Simulation summary

MgPd3Cu2 [P-3m1] / DFT (PBEsol) / calculated E_gap 0.00 eV
SnZnTe2 [P6_3mc] / sX-LDA / calculated E_gap 0.38 eV